Task: estimate the DFT (PBEsol) result for rhombohedral AsCdInS (space group R3m, rhombohedral).
Answer: lowest Γ-point phonon frequency excluding acoustic modes (imaginary reported as negative) 41.34 cm^-1